- WTe₂, free-standing 2D crystal, +1.6% in-plane biaxial strain: WC near-Fermi-level density of states (DOS, window half-width ≈ 0.2 eV) 0.152 states/eV per atom
- Sn₄Ag₃Au (C2/m): revPBE near-Fermi-level density of states (DOS, window half-width ≈ 0.2 eV) 0.358 states/eV per atom
- InPdK (F-43m), pressurized to 3 GPa: MS2 near-Fermi-level density of states (DOS, window half-width ≈ 0.2 eV) 0.512 states/eV per atom
- RuZrTiN3 (P3m1), on the lattice of HfZrTiN3: PBE near-Fermi-level density of states (DOS, window half-width ≈ 0.2 eV) 0.486 states/eV per atom
- HgScF4 (R-3m): SCAN near-Fermi-level density of states (DOS, window half-width ≈ 0.2 eV) 0.148 states/eV per atom
- FeNiB2 (P21/m), +0.8% uniaxial strain along [001]: PBEsol near-Fermi-level density of states (DOS, window half-width ≈ 0.2 eV) 0.435 states/eV per atom, strain-induced change in total energy 0.414 meV atom⁻¹, uniaxial stress σ (positive in tension) 1.294 GPa
- ZnPtY₂ (P4/mmm), biaxial ε_∥ = +0.5%, (001) plane: PW91 near-Fermi-level density of states (DOS, window half-width ≈ 0.2 eV) 0.597 states/eV per atom, average electron speed at the Fermi level 4.684 10⁵ m/s
- WSe₃ (Pm-3m): revTPSS near-Fermi-level density of states (DOS, window half-width ≈ 0.2 eV) 0.735 states/eV per atom
- Al2Pb (I4/mmm): r2SCAN near-Fermi-level density of states (DOS, window half-width ≈ 0.2 eV) 0.439 states/eV per atom, average electron speed at the Fermi level 11.90 10⁵ m/s
- TiN (P63/mmc), on the lattice of MoN: PBE near-Fermi-level density of states (DOS, window half-width ≈ 0.2 eV) 0.554 states/eV per atom
- WMoO₅ (I4mm): PW91 near-Fermi-level density of states (DOS, window half-width ≈ 0.2 eV) 0.406 states/eV per atom
- RuZrSi (P-62m): PBE near-Fermi-level density of states (DOS, window half-width ≈ 0.2 eV) 0.439 states/eV per atom
- W₃HfN₄ (Cmmm): r2SCAN near-Fermi-level density of states (DOS, window half-width ≈ 0.2 eV) 0.455 states/eV per atom
- Ag2CuSn (Pm): PBEsol near-Fermi-level density of states (DOS, window half-width ≈ 0.2 eV) 0.272 states/eV per atom
- NiIr₂ (P-3m1): rSCAN near-Fermi-level density of states (DOS, window half-width ≈ 0.2 eV) 1.203 states/eV per atom, average electron speed at the Fermi level 4.231 10⁵ m/s
- PdNi2 (Immm), -0.75% uniaxial strain along [001]: PBE near-Fermi-level density of states (DOS, window half-width ≈ 0.2 eV) 1.674 states/eV per atom, average electron speed at the Fermi level 2.384 10⁵ m/s, spin polarisation in the vicinity of the Fermi level -82.27 %, highest spin moment of any atom 0.804 μB, strain-induced change in total energy 0.354 meV atom⁻¹